DFT results

When WMoSe2Te2 [Pm, no. 6] (under +3.6% shear between [100] and [010]) is calculated with PBE+D3(BJ), the density of states within about 0.4 eV of the Fermi energy is 0.308 states/eV per atom, the ΔE vs. the undeformed cell is 5.122 meV/atom and the shear stress σs is 2.053 GPa. When Ta10Ge3Si3 [Fmm2, no. 42] is calculated with r2SCAN, the density of states within about 0.4 eV of the Fermi energy is 0.343 states/eV per atom. We ran r2SCAN+SOC on NbMoTe4 [Pmma, no. 51] (at a pressure of 2 GPa) (remark: doubtful) and found that its density of states within about 0.4 eV of the Fermi energy is 0.494 states/eV per atom. We ran LDA on Ge7C [C2/m, no. 12] (+2.25% biaxial strain parallel to (001), zero out-of-plane strain) and found that its density of states within about 0.4 eV of the Fermi energy is 0.108 states/eV per atom, its ΔE vs. the undeformed cell is 12.27 meV/atom and its average in-plane normal stress (+ tensile, − compressive) is 4.144 GPa. When Zr10AlPb6Sn [P-31m, no. 162] is calculated with vdW-DF-cx, the density of states within about 0.4 eV of the Fermi energy is 0.616 states/eV per atom. When HfCoNiSi2 [Cmme, no. 67] is calculated with AM05, the density of states within about 0.4 eV of the Fermi energy is 0.585 states/eV per atom. We ran PBEsol on TiTa2NbCo8 [R3m, no. 160] (uniaxial strain ε = -0.8% along [0001]) and found that its density of states within about 0.4 eV of the Fermi energy is 1.405 states/eV per atom, its spin polarization ratio near the Fermi energy is -5.43 %, its maximum site-projected spin moment is 0.228 Bohr magnetons, its ΔE vs. the undeformed cell is 0.980 meV/atom and its uniaxial stress (tension positive) is -3.141 GPa. In experiments on unstrained Fe (γ, Fm-3m), the ordered moment is 0.7 μB (for Fe, neutron diffraction). We ran PBE on Fe [I4/mmm, no. 139] (under +1.12% shear between [110] and [001]) and found that its density of states within about 0.4 eV of the Fermi energy is 1.269 states/eV per atom, its maximum site-projected spin moment is 1.571 Bohr magnetons, its ΔE vs. the undeformed cell is 0.744 meV/atom and its shear stress σs is 1.849 GPa. When Mo3CrN4 [C2/m, no. 12] is calculated with AM05, the density of states within about 0.4 eV of the Fermi energy is 0.545 states/eV per atom and the maximum site-projected spin moment is 0.884 Bohr magnetons. When pyrite-type PtBi2 [Pa-3, no. 205] is calculated with PBEsol, the density of states within about 0.4 eV of the Fermi energy is 0.377 states/eV per atom. We ran PBEsol on TaNi6Ge3Si3 [P-6m2, no. 187] (remark: doubtful: the average over energy may be far from the value at the Fermi level itself, and can even change the other way) and found that its density of states within about 0.4 eV of the Fermi energy is 0.530 states/eV per atom. We ran PBE on Ta2TiC3 [C2/m, no. 12] ([100] axis strained by -4.5%, remaining dimensions unchanged) and found that its density of states within about 0.4 eV of the Fermi energy is 0.290 states/eV per atom, its ΔE vs. the undeformed cell is 50.23 meV/atom and its uniaxial stress (tension positive) is -35.89 GPa. When CoNi3Si2 [Pmc21, no. 26] is calculated with r2SCAN, the density of states within about 0.4 eV of the Fermi energy is 0.490 states/eV per atom. We ran PBE on Ru5Co [P-3m1, no. 164] (+1.5% equibiaxial strain in (0001)) and found that its density of states within about 0.4 eV of the Fermi energy is 0.999 states/eV per atom, its spin polarization ratio near the Fermi energy is -6.61 %, its maximum site-projected spin moment is 1.242 Bohr magnetons, its ΔE vs. the undeformed cell is 10.69 meV/atom and its average in-plane normal stress (+ tensile, − compressive) is 8.412 GPa. When Pt2Ge3 [Pnma, no. 62] is calculated with PBEsol, the density of states within about 0.4 eV of the Fermi energy is 0.263 states/eV per atom. When Ta2Cr3NbC6 [Pmmm, no. 47] is calculated with RPBE, the density of states within about 0.4 eV of the Fermi energy is 0.519 states/eV per atom, the spin polarization ratio near the Fermi energy is 37.93 % and the maximum site-projected spin moment is 2.037 Bohr magnetons. We ran revPBE on TiMo2NbO8 [Cmmm, no. 65] (at a pressure of 4 GPa) and found that its density of states within about 0.4 eV of the Fermi energy is 0.421 states/eV per atom. We ran WC on Fe2PtPd [P4/mmm, no. 123] and found that its density of states within about 0.4 eV of the Fermi energy is 0.775 states/eV per atom, its spin polarization ratio near the Fermi energy is -49.65 % and its maximum site-projected spin moment is 2.994 Bohr magnetons. We ran PBEsol on Hf2ZrNbO8 [P-4m2, no. 115] (+1% equibiaxial strain in (110)) (remark: doubtful) and found that its density of states within about 0.4 eV of the Fermi energy is 0.259 states/eV per atom. We ran LDA (VWN) on CoPtNi2Si4 [P21/m, no. 11] (-0.8% equibiaxial strain in (001)) and found that its density of states within about 0.4 eV of the Fermi energy is 0.309 states/eV per atom. We ran r2SCAN+rVV10 on HfMo5CN5 [P3m1, no. 156] and found that its density of states within about 0.4 eV of the Fermi energy is 0.393 states/eV per atom. When HfTi3N4 [C2/m] is calculated with PBE, the density of states within about 0.4 eV of the Fermi energy is 0.395 states/eV per atom. We ran LDA on NbTi3O8 [C2/m, no. 12] (remark: doubtful) and found that its density of states within about 0.4 eV of the Fermi energy is 0.362 states/eV per atom. When CdS [P-6m2, no. 187] is calculated with optB88-vdW (remark: doubtful), the density of states within about 0.4 eV of the Fermi energy is 0.199 states/eV per atom.